Simulation summary

We ran PET-OMAD-S (machine-learned potential) on wurtzite silicon carbide and found that its total energy with respect to the R3m structure is 4.96 meV per atom.